r2SCAN-D4/SMD//B3LYP-D4 with no outer waters predicts that the aqueous conversion of [InF(H2O)5]²⁺ (octahedral, singlet) to [InF(H2O)7]²⁺ (dodecahedral, singlet) (balanced by liquid water) (remark: not checked against measurements) has a standard free energy change ΔG° at 25 °C of 26.7 kJ mol⁻¹.

r2SCAN-D4/SMD//B3LYP-D4 with no outer waters gives the aqueous conversion of [CoF2(H2O)4]⁺ (octahedral, singlet) to [CoF2(H2O)4]⁺ (octahedral, quintet) (remark: not checked against measurements) a standard free energy change ΔG° at 25 °C of -16.8 kJ mol⁻¹.

PBE0-D3(BJ)/SMD//B3LYP-D4 with no outer waters gives the aqueous conversion of [Co(NH2OH)2(H2O)4]²⁺ (octahedral, quartet, ligand bound by 1 O on N and 1 amine N, protonated at O on N and amine N) to [Co(NH2OH)2(H2O)3]²⁺ (trigonal bipyramidal, quartet, ligand bound by 2 O on N, protonated at amine N ×2) (balanced by liquid water; ligand, in any protonation state: hydroxylamine) (remark: not checked against measurements) a standard free energy change ΔG° at 25 °C of 20.7 kJ mol⁻¹.

r2SCAN-D4/SMD//B3LYP-D4 with no outer waters predicts that the aqueous conversion of [Cr(OH)(H2O)4]⁺ (square pyramidal, quintet) to [Cr(OH)(H2O)5]⁺ (octahedral, quintet) (liquid water as the balancing species) (remark: not checked against measurements) has a standard free energy change ΔG° at 25 °C of 10.8 kJ mol⁻¹.

ωB97M-V/SMD//B3LYP-D4 with no outer waters predicts that the aqueous conversion of [Sc(C4H4O6)(H2O)4]⁺ (pentagonal bipyramidal, singlet, ligand bound by 1 alcohol OH and 2 carboxyl O, protonated at alcohol O and coordinated alcohol O) to [Sc(C4H4O6)(H2O)3]⁺ (octahedral, singlet, ligand bound by 1 alcohol OH and 2 carboxyl O, protonated at alcohol O and coordinated alcohol O) (balanced by liquid water; ligand, in any protonation state: L-tartrate) (remark: not checked against measurements) has a standard free energy change ΔG° at 25 °C of 13.9 kJ mol⁻¹.

PBE0-D3(BJ)/SMD//B3LYP-D4 with no outer waters predicts that the aqueous conversion of [CeBr(H2O)8]²⁺ (tricapped trigonal prismatic, doublet) to [CeBr(H2O)7]²⁺ (dodecahedral, doublet) (liquid water as the balancing species) (remark: not checked against measurements) has a standard free energy change ΔG° at 25 °C of -0.8 kJ mol⁻¹.

PBE0-D3(BJ)/SMD//B3LYP-D4 with no outer waters predicts that the aqueous conversion of [Zr(O2)2(H2O)4] (distorted dodecahedral, singlet, ligand bound by 4 O) to [Zr(HO2)(O2)(OH)(H2O)3] (dodecahedral, singlet, ligand bound by 3 O and 1 OH, protonated at coordinated O) (balanced by liquid water; ligand, in any protonation state: peroxide) (remark: not checked against measurements) has a standard free energy change ΔG° at 25 °C of 2.2 kJ mol⁻¹.

ωB97M-V/SMD//B3LYP-D4 with no outer waters predicts that the aqueous conversion of [Hf(C2H2O3)(OH)2(H2O)3] (pentagonal bipyramidal, singlet, ligand bound by 1 alcohol O and 1 carboxyl O) to [Hf(C2H3O3)(OH)3(H2O)] (octahedral, singlet, ligand bound by 1 alcohol OH and 1 carboxyl O, protonated at coordinated alcohol O) (balanced by liquid water; ligand, in any protonation state: glycolate) (remark: not checked against measurements) has a standard free energy change ΔG° at 25 °C of -12.7 kJ mol⁻¹.

ωB97M-V/SMD//B3LYP-D4 with 12 explicit outer waters and a learned potential's vibrations gives the aqueous conversion of [WO3(H3SiO4)]⁻ (tetrahedral, singlet, ligand bound by 1 O, protonated at O ×3) to [WO2(H3SiO4)(OH)2]⁻ (square pyramidal, singlet, ligand bound by 1 O, protonated at O ×3) (balanced by liquid water; ligand, in any protonation state: silicate) (remark: not checked against measurements; unsure by about 10 kJ/mol) a standard free energy change ΔG° at 25 °C of 19.0 kJ mol⁻¹.

PBE0-D3(BJ)/SMD//B3LYP-D4 with no outer waters predicts that the aqueous conversion of [Ti(C3H6NO2)(OH)3(H2O)] (distorted octahedral, singlet, ligand bound by 1 amine N and 1 carboxyl O) to [Ti(C3H7NO2)(OH)4] (trigonal bipyramidal, singlet, ligand bound by 1 carboxyl O, protonated at amine N) (balanced by liquid water; ligand, in any protonation state: β-alaninate) (remark: not checked against measurements) has a standard free energy change ΔG° at 25 °C of -8.5 kJ mol⁻¹.

PBE0-D3(BJ)/SMD//B3LYP-D4 with no outer waters predicts that the aqueous conversion of [ZnCl2(OH)(H2O)]⁻ (tetrahedral, singlet) to [ZnCl2(OH)]⁻ (trigonal planar, singlet) (liquid water as the balancing species) (remark: not checked against measurements) has a standard free energy change ΔG° at 25 °C of 11.0 kJ mol⁻¹.

LC-ωPBE-D3(BJ)/SMD//B3LYP-D4 with no outer waters gives the aqueous conversion of [Sr(NH3)(H2O)8]²⁺ (tricapped trigonal prismatic, singlet) to [Sr(NH3)(H2O)6]²⁺ (capped trigonal prismatic, singlet) (liquid water as the balancing species) (remark: not checked against measurements) a standard free energy change ΔG° at 25 °C of -13.5 kJ mol⁻¹.